{"formula": "Pd3Cu19Ag2Au12", "sg": "C2/m", "xc": "r2SCAN", "shear modulus [GPa]": 43, "Young's modulus [GPa]": 119}
{"formula": "tetragonal AuAs(101) surface", "sg": "#131", "case": "slab: large", "xc": "BEEF-vdW, on RPBE's structures", "adsorption energy of COOH by BEEF-vdW [eV]": -0.52, "adsorption energy of HCOO by BEEF-vdW [eV]": -0.79, "adsorption energy of COOH less that of HCOO by BEEF-vdW [eV]": 0.26}
{"formula": "tetragonal NdAgOS", "sg": "#129", "xc": "r2SCAN", "remark": "4f levels left out", "calculated least direct gap [eV]": 1.65}
{"formula": "triclinic Lu3TaO7", "sg": "#1", "xc": "HSE06", "calculated least direct gap [eV]": 5.14, "density [g/cm³]": 9.85, "energy above competing phases [meV/atom]": 15}
{"formula": "ZnAlAsTe", "sg": "Pmn21", "xc": "r2SCAN", "shear modulus [GPa]": 33, "Young's modulus [GPa]": 85}
{"formula": "Rb2AsSe2", "sg": "P21/c", "xc": "HSE06+D3", "net moment [μB per atom]": 0.0}
{"formula": "Cu3Ta7O19", "sg": "P63/m", "xc": "r2SCAN+U", "net moment [μB per atom]": 0.0}
{"formula": "monoclinic Mg3Si4O10(O2)", "sg": "#9", "xc": "HSE06", "calculated band gap [eV]": 5.5}